Computed values

According to r2SCAN with half a core hole, an O atom (neighbours Ga at 1.88 Å (which has 4 O), Ga at 1.88 Å (5 O), Ga at 2.05 Å (6 O)) in amorphous GaZnO_x (Ga/Zn = 5/1) (no defects, quench no. 2, restructured to lower energy, spectral broadening 1 eV, energy calibration based on the experimental peak position of ZnO) (remark: such values missed their lab check; a learned potential made the glass) has an oxygen K-edge XAS onset (0.25 Mb cross-section threshold) of 532.79 eV, a centroid energy of the O K-edge absorption spectrum between 528 and 548 eV of 539.11 eV, an O K-edge NEXAFS peak position (1st of 2) of 536.8 eV and an energy position of oxygen K-edge XANES peak 2 of 2 of 544.8 eV.

At the r2SCAN with half a core hole level, an O atom (neighbours Zn at 1.94 Å (which has 4 O), Zn at 1.96 Å (4 O), Zn at 1.97 Å (4 O), Zn at 1.99 Å (4 O)) in amorphous Ga-Zn oxide (Ga:Zn = 1:5) (defect-free, quenched sample 7, 1 eV broadening, energy scale calibrated to ZnO's measured peak) (remark: such values missed their lab check; a learned potential made the glass) shows an oxygen K-edge XAS onset (0.25 Mb cross-section threshold) of 532.34 eV, a centroid energy of the O K-edge absorption spectrum between 528 and 548 eV of 538.90 eV, an O K-edge NEXAFS peak position (1st of 3) of 535.8 eV, an energy position of oxygen K-edge XANES peak 2 of 3 of 538.3 eV and an O K-edge XANES peak position (peak 3 of 3) of 543.2 eV.

According to r2SCAN with a full core hole, an O atom (neighbours Zn at 1.98 Å (which has 4 O), Zn at 1.99 Å (4 O), Zn at 2.00 Å (4 O), Zn at 2.06 Å (4 O)) in amorphous In-Zn oxide (In:Zn = 1:5) (defect-free, quenched sample 1, 1 eV broadening, energy scale calibrated to ZnO's measured peak) (remark: such values missed their lab check; a learned potential made the glass) has an oxygen K-edge XAS onset (0.25 Mb cross-section threshold) of 532.09 eV, a centroid energy of the O K-edge absorption spectrum between 528 and 548 eV of 538.41 eV, an O K-edge NEXAFS peak position (1st of 3) of 534.7 eV, an energy position of oxygen K-edge XANES peak 2 of 3 of 540.8 eV and an O K-edge XANES peak position (peak 3 of 3) of 546.3 eV.

At the r2SCAN with half a core hole level, an O atom (neighbours Zn at 1.90 Å (which has 4 O), Zn at 1.93 Å (4 O), In at 2.14 Å (5 O)) in amorphous In-Ga-Zn oxide (In:Ga:Zn = 1:1:2) (defect-free, quenched sample 5, 1 eV broadening, energy scale calibrated to ZnO's measured peak) (remark: such values missed their lab check; a learned potential made the glass) shows an oxygen K-edge XAS onset (0.25 Mb cross-section threshold) of 530.99 eV, a centroid energy of the O K-edge absorption spectrum between 528 and 548 eV of 538.41 eV, an O K-edge NEXAFS peak position (1st of 2) of 534.0 eV and an energy position of oxygen K-edge XANES peak 2 of 2 of 537.6 eV.

According to r2SCAN with a full core hole, an O atom (neighbours Ga at 1.82 Å (which has 4 O), Ga at 1.84 Å (4 O), Ga at 2.11 Å (5 O)) in amorphous In-Ga-Zn oxide (In:Ga:Zn = 1:4:1) (defect-free, quenched sample 2, 1 eV broadening, energy scale calibrated to ZnO's measured peak) (remark: such values missed their lab check; a learned potential made the glass) has an oxygen K-edge XAS onset (0.25 Mb cross-section threshold) of 532.35 eV, a centroid energy of the O K-edge absorption spectrum between 528 and 548 eV of 538.60 eV, an O K-edge NEXAFS peak position (1st of 2) of 534.2 eV and an energy position of oxygen K-edge XANES peak 2 of 2 of 538.2 eV.

At the LAK with a full core hole on r2SCAN geometries level, an O atom (neighbours Ga at 1.84 Å (which has 4 O), Zn at 2.02 Å (4 O), In at 2.04 Å (5 O)) in amorphous In-Ga-Zn-O (In:Ga:Zn = 2:3:1) (no defects, quench #1, broadening = 1 eV, energy calibrated to expt. ZnO peak) (remark: such values missed their lab check; a learned potential made the glass) shows an oxygen K-edge XAS onset (0.25 Mb cross-section threshold) of 531.59 eV, a centroid energy of the O K-edge absorption spectrum between 528 and 548 eV of 538.96 eV, an O K-edge NEXAFS peak position (1st of 3) of 533.3 eV, an energy position of oxygen K-edge XANES peak 2 of 3 of 540.1 eV and an O K-edge XANES peak position (peak 3 of 3) of 544.2 eV.

At the r2SCAN with a full core hole level, an O atom (of a hydroxyl; neighbours Ga at 1.85 Å (which has 4 O), In at 2.20 Å (6 O); H at 1.003 Å; 1.0 Å from the defect) at interstitial H (charge +1; as a hydroxyl; nearest metals Ga at 2.4 Å, Ga at 2.5 Å, In at 2.6 Å, Ga at 2.9 Å and In at 3.3 Å) in amorphous In-Ga oxide (In:Ga = 1:2) (1 eV broadening, energy scale calibrated to ZnO's measured peak) (remark: such values missed their lab check; a learned potential made the glass; includes a lasting rearrangement of the glass) shows an oxygen K-edge XAS onset (0.25 Mb cross-section threshold) of 533.31 eV, a centroid energy of the O K-edge absorption spectrum between 528 and 548 eV of 539.59 eV, an O K-edge NEXAFS peak position (1st of 3) of 534.8 eV, an energy position of oxygen K-edge XANES peak 2 of 3 of 538.9 eV and an O K-edge XANES peak position (peak 3 of 3) of 543.0 eV.

According to r2SCAN with half a core hole, an O atom (neighbours Ga at 1.87 Å (which has 4 O), Ga at 1.89 Å (4 O), Zn at 2.08 Å (4 O), Zn at 2.10 Å (4 O)) in amorphous GaZnO_x (Ga/Zn = 1/2) (no defects, quench #7, broadening = 1 eV, energy calibrated to expt. ZnO peak) (remark: such values missed their lab check; a learned potential made the glass) has an oxygen K-edge XAS onset (0.25 Mb cross-section threshold) of 533.10 eV, a centroid energy of the O K-edge absorption spectrum between 528 and 548 eV of 539.19 eV, an O K-edge NEXAFS peak position (1st of 4) of 537.0 eV, an energy position of oxygen K-edge XANES peak 2 of 4 of 539.0 eV, an O K-edge XANES peak position (peak 3 of 4) of 544.8 eV and an energy of the 4th of 4 peaks in the oxygen K-edge X-ray absorption spectrum of 547.0 eV.

At the r2SCAN with half a core hole level, an O atom (of a hydroxyl; neighbours Ga at 1.89 Å (which has 4 O), Ga at 2.00 Å (5 O); H at 0.967 Å; 0.97 Å from the defect) at interstitial H (charge +1; as a hydroxyl; nearest metals Ga at 2.5 Å, Ga at 2.5 Å, Ga at 2.7 Å, Ga at 2.8 Å and Ga at 3.1 Å) in amorphous In-Ga oxide (In:Ga = 1:5) (1 eV broadening, energy scale calibrated to ZnO's measured peak) (remark: such values missed their lab check; a learned potential made the glass) shows an oxygen K-edge XAS onset (0.25 Mb cross-section threshold) of 534.64 eV, a centroid energy of the O K-edge absorption spectrum between 528 and 548 eV of 540.67 eV, an O K-edge NEXAFS peak position (1st of 3) of 537.9 eV, an energy position of oxygen K-edge XANES peak 2 of 3 of 540.5 eV and an O K-edge XANES peak position (peak 3 of 3) of 543.0 eV.

At the LAK with a full core hole on r2SCAN geometries level, an O atom (neighbours In at 2.06 Å (which has 4 O), In at 2.16 Å (5 O), Zn at 2.16 Å (4 O), In at 2.34 Å (6 O); 2.42 Å from the defect) at an O vacancy (charge +2; the missing O was bonded to 2 In and 2 Zn; nearest metals Zn at 1.9 Å, Zn at 2.3 Å, In at 2.3 Å, In at 3.0 Å and Zn at 3.3 Å) in amorphous InGaZnO₄ with a low mass density of 4.75 g cm⁻³ (broadening = 1 eV, energy calibrated to expt. ZnO peak) (remark: such values missed their lab check; a learned potential made the glass; the structure isn't a minimum in HSE06; includes a lasting rearrangement of the glass) shows an oxygen K-edge XAS onset (0.25 Mb cross-section threshold) of 531.13 eV, a centroid energy of the O K-edge absorption spectrum between 528 and 548 eV of 538.10 eV, an O K-edge NEXAFS peak position (1st of 2) of 533.3 eV and an energy position of oxygen K-edge XANES peak 2 of 2 of 538.2 eV.

According to LAK with a full core hole on r2SCAN geometries, an O atom (neighbours Ga at 1.90 Å (which has 4 O), Zn at 2.01 Å (4 O), Zn at 2.07 Å (4 O), Ga at 2.11 Å (5 O)) in amorphous GaZnO_x (Ga/Zn = 1/1) (no defects, quench #2, broadening = 1 eV, energy calibrated to expt. ZnO peak) (remark: such values missed their lab check; a learned potential made the glass) has an oxygen K-edge XAS onset (0.25 Mb cross-section threshold) of 532.59 eV, a centroid energy of the O K-edge absorption spectrum between 528 and 548 eV of 538.53 eV, an O K-edge NEXAFS peak position (1st of 2) of 534.8 eV and an energy position of oxygen K-edge XANES peak 2 of 2 of 537.2 eV.

According to r2SCAN with half a core hole, an O atom (neighbours Zn at 2.04 Å (which has 5 O), In at 2.08 Å (5 O), In at 2.14 Å (6 O), Zn at 2.22 Å (5 O)) in amorphous InZnO_x (In/Zn = 2/1) (no defects, quench #1, broadening = 1 eV, energy calibrated to expt. ZnO peak) (remark: such values missed their lab check; a learned potential made the glass) has an oxygen K-edge XAS onset (0.25 Mb cross-section threshold) of 531.07 eV, a centroid energy of the O K-edge absorption spectrum between 528 and 548 eV of 538.57 eV, an O K-edge NEXAFS peak position (1st of 5) of 532.7 eV, an energy position of oxygen K-edge XANES peak 2 of 5 of 534.5 eV, an O K-edge XANES peak position (peak 3 of 5) of 539.6 eV and an energy of the 4th of 5 peaks in the oxygen K-edge X-ray absorption spectrum of 541.4 eV.